Calculations on the (1 0 0) surface plane of ZrTiO4 (P-42_1m, #113) (11.8 Å thick) with DFT-PBEsol yield a mean distance to the nearest neighbour of 1.912 Å, a distance between the film's outermost nuclei of 11.49 Å and a shortest distance between two atoms of 1.814 Å.
With DFT-HSE06, we obtain for the (1 0 0) surface plane of Mg5Se4Te (I-4m2, #119) (8.6 Å thick) a mean distance to the nearest neighbour of 2.546 Å, a distance between the film's outermost nuclei of 6.920 Å and a shortest distance between two atoms of 2.505 Å.
With r2SCAN+D3(BJ), we obtain for a sheet of Mn2CoO6 (P-31m) (2 layers) a mean distance to the nearest neighbour of 1.880 Å, a height between the outermost atoms of 6.411 Å and a mean spacing of the layers of 4.517 Å.
With DFT-PBEsol, we obtain for the (0001) surface plane of NpCl3 (P6_3/m, #176) (10.5 Å thick) a mean distance to the nearest neighbour of 2.750 Å, a distance between the film's outermost nuclei of 8.758 Å and a shortest distance between two atoms of 2.674 Å.
Calculations on the (1 1 0) surface plane of Pd2InGa (P4/mmm, #123) (8.7 Å thick) with DFT-r2SCAN yield a mean distance to the nearest neighbour of 2.624 Å, a distance between the film's outermost nuclei of 6.921 Å and a shortest distance between two atoms of 2.509 Å.
With DFT-r2SCAN, we obtain for the (11-20) surface plane of Ba2PdAu6Si (R-3m, #166) (9.9 Å thick) a mean distance to the nearest neighbour of 2.654 Å, a distance between the film's outermost nuclei of 9.287 Å and a shortest distance between two atoms of 2.387 Å.
With DFT-r2SCAN, we obtain for the (0001) surface plane of NiSn3 (P6_3/m, #176) (4.0 Å thick) a mean distance to the nearest neighbour of 2.574 Å, a distance between the film's outermost nuclei of 1.981 Å and a shortest distance between two atoms of 2.574 Å.
With DFT-HSE06, we obtain for the (0 1 0) surface plane of Sc2Te3 (C2/c, #15) (18.3 Å thick) a mean distance to the nearest neighbour of 2.846 Å, a distance between the film's outermost nuclei of 16.73 Å and a shortest distance between two atoms of 2.719 Å.
With DFT-r2SCAN, we obtain for the (1 1 0) surface plane of V2WFe (Fm-3m, #225) (6.2 Å thick) (remark: doubtful) a mean distance to the nearest neighbour of 2.550 Å, a distance between the film's outermost nuclei of 4.266 Å and a shortest distance between two atoms of 2.529 Å.
With DFT-HSE06, we obtain for the (1 0 0) surface plane of Fr2TaOCl5 (I4mm, #107) (14.2 Å thick) a mean distance to the nearest neighbour of 2.521 Å, a distance between the film's outermost nuclei of 14.09 Å and a shortest distance between two atoms of 1.730 Å.
Calculations on the (11-20) surface of BaPd2Ge (P63/mmc) (8.8 Å film) with DFT-r2SCAN yield a mean distance to the nearest neighbour of 2.701 Å, a distance between the film's outermost nuclei of 7.117 Å and a shortest distance between two atoms of 2.506 Å.
With r2SCAN+rVV10, we obtain for a two-dimensional (2D) nanosheet of CoTeS (P3m1, #156) (N = 2 layers) a mean distance to the nearest neighbour of 2.339 Å, a height between the outermost atoms of 8.274 Å and a mean spacing of the layers of 5.612 Å.
Calculations on the (11-20) surface plane of Hg2ZnSe3 (P3m1, #156) (8.4 Å thick) with DFT-r2SCAN yield a mean distance to the nearest neighbour of 2.510 Å, a distance between the film's outermost nuclei of 7.057 Å and a shortest distance between two atoms of 2.401 Å.
Calculations on a thin (10-10)-oriented layer of Hf6ZnSn2 (slab thickness of about 13 Å, indexed in the ordered cell, Sn atoms nearest the surface replaced with In) with DFT-PBEsol yield a mean distance to the nearest neighbour of 2.807 Å, a height between the outermost atoms of 11.44 Å and a distance from a replaced site to the nearest atom of the rest of the film of 2.972 Å.
Calculations on the (001) surface of BaAuGa2 (Cmcm) (10.8 Å film) with DFT-r2SCAN yield a mean distance to the nearest neighbour of 2.780 Å, a distance between the film's outermost nuclei of 9.252 Å and a shortest distance between two atoms of 2.511 Å.
With r2SCAN+rVV10, we obtain for a two-dimensional (2D) nanosheet of SnZnS2 (P6_3mc, #186) (N = 4 layers) a mean distance to the nearest neighbour of 2.426 Å, a height between the outermost atoms of 27.23 Å and a mean spacing of the layers of 7.567 Å.
With DFT-PBEsol, we obtain for the (1 0 0) surface plane of CsBeF3 (P2_12_12_1, #19) (9.6 Å thick) a mean distance to the nearest neighbour of 1.798 Å, a distance between the film's outermost nuclei of 7.460 Å and a shortest distance between two atoms of 1.460 Å.
Calculations on the (110) surface of Ga2GeBi (I-42d) (4.2 Å film) with DFT-r2SCAN yield a mean distance to the nearest neighbour of 2.468 Å, a distance between the film's outermost nuclei of 3.456 Å and a shortest distance between two atoms of 2.394 Å.
Calculations on the (1 0 0) surface plane of Fr2MoOCl5 (I4mm, #107) (10.9 Å thick) with DFT-HSE06 yield a mean distance to the nearest neighbour of 2.519 Å, a distance between the film's outermost nuclei of 10.70 Å and a shortest distance between two atoms of 1.659 Å.
With DFT-PBEsol, we obtain for a thin (101)-oriented layer of MnFe2Al3 (roughly 8 Å in thickness, a {310} face of the cubic parent, outermost aluminum substituted with cadmium) a mean distance to the nearest neighbour of 2.501 Å, a height between the outermost atoms of 8.018 Å and a distance from a replaced site to the nearest atom of the rest of the film of 2.706 Å.
Calculations on the (0 0 1) surface plane of CaCuP2 (Cmcm, #63) (12.8 Å thick) with DFT-r2SCAN (remark: doubtful: the cells may differ in a second way, such as a distortion that only some of them made, so their differences needn't come from the stated change) yield a mean distance to the nearest neighbour of 2.452 Å and a shortest distance between two atoms of 2.175 Å.
Calculations on the (1 1 0) surface plane of Sn3Se4 (C2/m, #12) (3.8 Å thick) with DFT-r2SCAN yield a mean distance to the nearest neighbour of 2.668 Å, a distance between the film's outermost nuclei of 2.210 Å and a shortest distance between two atoms of 2.537 Å.
With DFT-HSE06, we obtain for the (11-20) surface plane of Zn5Se3Te2 (R3m, #160) (8.2 Å thick) a mean distance to the nearest neighbour of 2.474 Å, a distance between the film's outermost nuclei of 7.088 Å and a shortest distance between two atoms of 2.400 Å.
Calculations on the (0 0 1) surface plane of MoPd12 (Im-3, #204) (3.7 Å thick) with DFT-r2SCAN yield a mean distance to the nearest neighbour of 2.581 Å, a distance between the film's outermost nuclei of 2.657 Å and a shortest distance between two atoms of 2.573 Å.
Calculations on the (10-11) surface plane of Sn4SbP2 (R-3m, #166) (7.0 Å thick) with DFT-PBEsol yield a mean distance to the nearest neighbour of 2.701 Å, a distance between the film's outermost nuclei of 5.989 Å and a shortest distance between two atoms of 2.593 Å.
Calculations on the (11-20) surface plane of CaScPt2Ga2 (P-3m1, #164) (6.6 Å thick) with DFT-r2SCAN yield a mean distance to the nearest neighbour of 2.636 Å, a distance between the film's outermost nuclei of 4.868 Å and a shortest distance between two atoms of 2.505 Å.
Calculations on a sheet of PtSSe (P-3m1) (2 layers) with r2SCAN+D3(BJ) yield a mean distance to the nearest neighbour of 2.438 Å, a height between the outermost atoms of 7.839 Å and a mean spacing of the layers of 5.279 Å.
With DFT-r2SCAN, we obtain for the (1 1 0) surface plane of WO2 (Fm-3m, #225) (13.8 Å thick) a mean distance to the nearest neighbour of 2.059 Å, a distance between the film's outermost nuclei of 12.40 Å and a shortest distance between two atoms of 2.002 Å.
Calculations on the (1 0 0) surface plane of ScCoBN (P4/nmm, #129) (6.6 Å thick) with DFT-r2SCAN yield a mean distance to the nearest neighbour of 1.769 Å, a distance between the film's outermost nuclei of 5.130 Å and a shortest distance between two atoms of 1.419 Å.
Calculations on the (110) surface of Ba2CdAsBi (Cmc21) (9.1 Å film) with DFT-HSE06 yield a mean distance to the nearest neighbour of 2.894 Å, a distance between the film's outermost nuclei of 8.847 Å and a shortest distance between two atoms of 2.643 Å.
With DFT-r2SCAN, we obtain for the (1 0 0) surface plane of CaLa4Te5 (I4/mmm, #139) (9.0 Å thick) a mean distance to the nearest neighbour of 3.155 Å, a distance between the film's outermost nuclei of 7.160 Å and a shortest distance between two atoms of 3.045 Å.
Calculations on the (110) surface of Fe2Pd3Au (P4/mmm) (3.9 Å film) with DFT-r2SCAN yield a mean distance to the nearest neighbour of 2.578 Å, a distance between the film's outermost nuclei of 2.035 Å and a shortest distance between two atoms of 2.509 Å.